First-principles data

| Formula | Case | Theory | Remark | Result |
|---|---|---|---|---|
| the gas-phase addition MoO2I2 + BH3 → MoH(O)(BH2O)I2 | - | PBE0-D3(BJ)//ωB97X-D3(BJ) | not checked against measurements; one step's saddle wasn't found in DFT | enthalpy of the singlet transition state for step 2 of 2 relative to the separated reactants at 298 K -71.8 kJ mol⁻¹ |
| gas-phase ligand exchange between NbCl5 and AlH(CH3)2 to form NbHCl4 and Al(CH3)2Cl | - | r2SCAN-D4//ωB97X-D3(BJ) | not checked against measurements | enthalpy of the singlet transition state for step 2 of 2 relative to the separated reactants at 298 K -108.5 kJ mol⁻¹ |
| gas-phase ligand exchange between RhCl(CO)2 and SiH2Cl2 to form RhH(CO)2 and SiHCl3 | - | ωB97M-V//ωB97X-D3(BJ) | not checked against measurements | enthalpy of the singlet transition state for step 2 of 2 relative to the separated reactants at 298 K -56.4 kJ mol⁻¹ |
| insertion reaction Ti(CH3)Cl3 + SiH2 → Ti(SiH2Cl)(CH3)Cl2 in the gas phase | - | ωB97M-V//ωB97X-D3(BJ) | this method missed its lab check on activation energies | enthalpy of the singlet transition state for step 2 of 2 relative to the separated reactants at 298 K -130.6 kJ mol⁻¹ |
| the gas-phase protolysis RhCl(PF3)2 + N2H4 → Rh(NH2NH)(PF3)2 + HCl | - | PBE0-D3(BJ)//ωB97X-D3(BJ) | the same calculation in ωB97M-V missed its lab check on activation energies | enthalpy of the singlet transition state for step 1 of 2 relative to the separated reactants at 298 K -59.4 kJ mol⁻¹ |
| gas-phase ligand exchange between MoF6 and AlCl3 to form MoClF5 and AlCl2F | - | PW6B95-D3(BJ)//ωB97X-D3(BJ) | not checked against measurements | enthalpy of the singlet transition state for step 2 of 2 relative to the separated reactants at 298 K -8.3 kJ mol⁻¹ |
| gas-phase SiH4 activation by RhCl(PF3) through oxidative addition to yield RhH(SiH3)Cl(PF3) | - | CCSD(T)//ωB97X-D3(BJ) | the same calculation in ωB97M-V missed its lab check on activation energies; its basis overbinds saddles with such heavy atoms, so the barrier is probably too low | TS enthalpy at 298 K vs. separated reactants (triplet path, step 2 of 2) 41.3 kJ mol⁻¹ |
| gas-phase reaction Hf(CH3O)(MeCp)2(CH3) + cyclo[NHSiH2NHSiH2] → Hf(NHSiH2NHSiH2OCH3)(MeCp)2(CH3) | second reactant: a molecular model of a silazane ring of two Si; surface modeled: silicon nitride | PW6B95-D3(BJ)//ωB97X-D3(BJ) | not checked against measurements; a structure keeps a stray imaginary mode | enthalpy of the singlet transition state for step 1 of 2 relative to the separated reactants at 298 K -15.6 kJ mol⁻¹ |
| gas-phase ligand exchange Ir(MeCp)(chd) + Al(CH3)3 → Ir(CH3)(chd) + Al(MeCp)(CH3)2 | chd: 1,3-cyclohexadiene | r2SCAN-D4//ωB97X-D3(BJ) | not checked against measurements | enthalpy of the singlet transition state for step 1 of 2 relative to the separated reactants at 298 K 71.0 kJ mol⁻¹ |
| gas-phase reaction Al(CH3)3 + Si(OH)3(Si(OH)3) → Al(Si(OH)3)(CH3)2 + Si(OH)3(CH3) | second reactant: a molecular model of an oxygen vacancy, which is an Si-Si bond; surface modeled: silica | ωB97M-V//ωB97X-D3(BJ) | not checked against measurements; another of the model's groups binds in the highest saddle, which may lie too low | enthalpy of the singlet transition state for step 2 of 2 relative to the separated reactants at 298 K 43.9 kJ mol⁻¹ |
| gas-phase ligand exchange between Rh(CH2CHCH2)3 and AlH(CH3)2 to form RhH(CH2CHCH2)2 and Al(CH2CHCH2)(CH3)2 | - | PW6B95-D3(BJ)//ωB97X-D3(BJ) | not checked against measurements | enthalpy of the singlet transition state for step 2 of 2 relative to the separated reactants at 298 K -45.9 kJ mol⁻¹ |
| gas-phase SiH4 activation by IrCl3 through oxidative addition to yield IrH(SiH3)Cl3 | - | ωB97M-V//ωB97X-D3(BJ) | this method missed its lab check on activation energies; spin-contaminated; a lower saddle may exist; strong spin-orbit coupling is left out | enthalpy of the singlet transition state for step 2 of 2 relative to the separated reactants at 298 K -86.0 kJ mol⁻¹ |
| gas-phase SiH2Cl2 activation by Pt(CH3)2 through oxidative addition to yield Pt(SiH2Cl)(CH3)2Cl | - | PW6B95-D3(BJ)//ωB97X-D3(BJ) | the same calculation in ωB97M-V missed its lab check on activation energies | enthalpy of the singlet transition state for step 2 of 2 relative to the separated reactants at 298 K -55.2 kJ mol⁻¹ |
| gas-phase ligand exchange between TiBr4 and BCl3 to form TiBr3Cl and BBrCl2 | - | PBE0-D3(BJ)//ωB97X-D3(BJ) | not checked against measurements | enthalpy of the singlet transition state for step 2 of 2 relative to the separated reactants at 298 K 40.7 kJ mol⁻¹ |
| gas-phase ligand exchange between RuCl4 and BH3 to form RuHCl3 and BH2Cl | - | PBE0-D3(BJ)//ωB97X-D3(BJ) | not checked against measurements; a ground state's spin is unsure | enthalpy of the singlet transition state for step 2 of 2 relative to the separated reactants at 298 K -109.8 kJ mol⁻¹ |
| gas-phase H2 activation by IrCl(CO)2 through oxidative addition to yield IrH2Cl(CO)2 | - | ωB97M-V//ωB97X-D3(BJ) | this method missed its lab check on activation energies | enthalpy of the singlet transition state for step 2 of 2 relative to the separated reactants at 298 K -34.6 kJ mol⁻¹ |